Computed values

formula, system, functional, remark, result
amorphous HfO2 with 6.7×10¹⁴ OH/cm², "reaction O-[C3H9Si]* + Hf(MeCp)2Me2 → O-Hf(MeCp)2Me* + [C3H9Si]Me (Hf(MeCp)2Me2 = dimethylbis(methylcyclopentadienyl)hafnium) at a full inhibitor layer of (dimethylamino)trimethylsilane (bound by SiMe3(NMe2) + H* → SiC3H9* + C2H7N; 2.5 per nm²), less one molecule per cell,, lateral cell area 1.19 nm², under 10 Pa of gas", transition-state theory on optB88-vdW//r2SCAN+rVV10, not checked against measurements; a higher saddle may lie on the way; an unconfirmed saddle; one patch of a glass that a learned potential made; with estimated vibrations, "lg(k/s⁻¹) for the reaction starting from the adsorbed state, 250 °C -22.0"
"methylated amorphous SiO2 (a model of SiOCH), with 2.8 Si-CH3 and 1.4 OH per nm²", "reaction O-H* + MoCl5 → O-MoCl4* + HCl at a full inhibitor layer of butylphosphonic acid (bound by BuPO3H2 + OH* → PC4H10O3* + H2O; 0.7 per nm²), 1.45 nm² cell, gas at 10 Pa", transition-state theory on rev-vdW-DF2//r2SCAN+rVV10, not checked against measurements; one patch of a glass that a learned potential made; the slab may have a lower form; with estimated vibrations, "lg(k/s⁻¹) for the reaction starting from the adsorbed state, 400 °C -8.5"
"AlN(0001) with a mixed 3:1 NH2:NH3 termination, one group on every top Al atom", "reaction N-H* + Ru(EtCp)(NC4H4) → N-Ru(NC4H4)* + EtCpH (Ru(EtCp)(NC4H4) = (ethylcyclopentadienyl)(pyrrolyl)ruthenium), lateral cell area 1.00 nm², under 10 Pa of gas", transition-state theory on HSE06-D3(BJ)//r2SCAN+rVV10, r2SCAN+rVV10 missed its lab check on sticking probabilities; a higher saddle may lie on the way; a lower path may exist; crowded by its periodic images; the polar slab has an unscreened field; with estimated vibrations, "lg(k/s⁻¹) for the reaction starting from the adsorbed state, 250 °C -12.4"
amorphous Si3N4 with surface densities of 4.3 NH2 and 4.3 NH per nm², "reaction N-H* + Hf(MeCp)2Me(OMe) → N-Hf(MeCp)2Me* + MeOH (Hf(MeCp)2Me(OMe) = methoxo(methyl)bis(methylcyclopentadienyl)hafnium) at a full inhibitor layer of acetylacetone (enol) (bound by Hacac + NH2* → C5H7O2* + NH3; 3.4 per nm²), less one molecule per cell,, lateral cell area 1.16 nm², under 10 Pa of gas", transition-state theory on ωB97M-V//r2SCAN+rVV10, not checked against measurements; a higher saddle may lie on the way; a spectator ligand has slipped on or left its metal; its edge-sharing tetrahedra may be unusually reactive; one patch of a glass that a learned potential made; the slab has a lower form; with estimated vibrations, "lg(k/s⁻¹) for the reaction starting from the adsorbed state, 250 °C -21.8"
amorphous Ta2O5 with 4.7 OH per nm², "reaction HfCpCl3 → Hf(C5H5)Cl2* + Cl* (HfCpCl3 = trichloro(cyclopentadienyl)hafnium), 1.27 nm² cell, gas at 10 Pa", transition-state theory on ωB97M-V//r2SCAN+rVV10, r2SCAN+rVV10 missed its lab check on sticking probabilities; includes a surface proton's move; one patch of a glass that a learned potential made; the saddle may be that of another motion; the slab has a lower form, "lg(k/s⁻¹) for the reaction starting from the adsorbed state, 250 °C 3.8"
bare tungsten(110), "reaction Hf(OtBu)4 → Hf(OtBu)3* + OtBu* (Hf(OtBu)4 = tetrakis(tert-butoxo)hafnium) at a full inhibitor layer of butanethiol (bound by BuSH → C4H9* + S* + ½ H2; 2.7 per nm²), lateral cell area 1.48 nm², under 10 Pa of gas", transition-state theory on optB88-vdW//r2SCAN+rVV10, "not checked against measurements; the inhibitors move aside, over an unknown barrier; with estimated vibrations", "lg(k/s⁻¹) for the reaction starting from the adsorbed state, 250 °C -21.9"
clean (100)-oriented TiN surface, "reaction [C5H7O2]* + MoF6 → F* + [C5H7O2]MoF5* at a full inhibitor layer of acetylacetone (enol) (bound by Hacac → C5H7O2* + ½ H2; 3.4 per nm²), lateral cell area 1.78 nm², under 10 Pa of gas", transition-state theory on optB88-vdW//r2SCAN+rVV10, "not checked against measurements; each molecule is taken to wait as the bound ion; from a constrained structure, not a true saddle; its electronic state is in doubt; the adsorbed precursor is ionized, so this holds only at about one per cell; with estimated vibrations", "lg(k/s⁻¹) for the reaction starting from the adsorbed state, 400 °C -11.9"
"OH-terminated disordered RuO2 layer on Ru(0001) at 3.8 OH/nm², modelling native ruthenium oxide", "reaction HfCl4 → HfCl3* + Cl* at a full inhibitor layer of acetic acid (bound by AcOH + OH* → C2H3O2* + H2O; 3.8 per nm²), less one molecule per cell,, lateral cell area 1.57 nm², under 10 Pa of gas", transition-state theory on optB88-vdW//r2SCAN+rVV10, not checked against measurements; its electronic state is in doubt; one patch of a glass that a learned potential made; the reference layer relaxed to a lower form; with estimated vibrations, "lg(k/s⁻¹) for the reaction starting from the adsorbed state, 250 °C 8.9"
"hydroxylated monoclinic ZrO2(-111), with 4.5 bridging OH per nm²", "reaction O-H* + Mo(NtBu)2(NMe2)2 → O-Mo(NtBu)(NHtBu)(NMe2)2* (Mo(NtBu)2(NMe2)2 = bis(tert-butylimido)bis(dimethylamido)molybdenum), 1.33 nm² cell, gas at 10 Pa", transition-state theory on ωB97M-V//r2SCAN+rVV10, r2SCAN+rVV10 missed its lab check on sticking probabilities; includes a rearrangement of the surface, "lg(k/s⁻¹) for the reaction starting from the adsorbed state, 250 °C 8.0"
H-passivated Si(100)-2×1 with each dimer atom bonded to one H, "reaction butanal → C4H8O(H)* (in which the surface's Si-H bond parts, with what it took from the surface in brackets), lateral cell area 1.18 nm², under 10 Pa of gas", transition-state theory on optB88-vdW//r2SCAN+rVV10, r2SCAN+rVV10 missed its lab check on sticking probabilities; with estimated vibrations, "lg(k/s⁻¹) for the reaction starting from the adsorbed state, 250 °C -0.1"
bare ruthenium(0001), "reaction Ti(NMe2)4 → Ti(NMe2)3* + NMe2* (Ti(NMe2)4 = tetrakis(dimethylamido)titanium) at a full inhibitor layer of bis(dimethylamino)dimethylsilane (bound by SiMe2(NMe2)2 → SiC6H17N2* + ½ H2; 1.9 per nm²), less one molecule per cell,, lateral cell area 1.57 nm², under 10 Pa of gas", transition-state theory on rev-vdW-DF2//r2SCAN+rVV10, "not checked against measurements; from a constrained structure, not a true saddle; the inhibitors move aside, over an unknown barrier; the top may be a constrained point on the way into the layer; with estimated vibrations", "lg(k/s⁻¹) for the reaction starting from the adsorbed state, 250 °C -0.3"
"Cu native-oxide surrogate, Cu2O(100) with 5.6 bridging OH per square nanometer", "reaction [C4H9O3P]H* + MoCl5 → [C4H9O3P]MoCl4* + HCl at a full inhibitor layer of butylphosphonic acid (bound by BuPO3H2 + OH* → PC4H10O3* + H2O; 5.6 per nm²), less one molecule per cell,, lateral cell area 1.43 nm², under 10 Pa of gas", transition-state theory on optB88-vdW//r2SCAN+rVV10, "not checked against measurements; from a constrained structure, not a true saddle; its electronic state is in doubt; the adsorbed precursor is ionized, so this holds only at about one per cell; the reference layer relaxed to a lower form; the true top may be higher; with estimated vibrations", "lg(k/s⁻¹) for the reaction starting from the adsorbed state, 400 °C -4.0"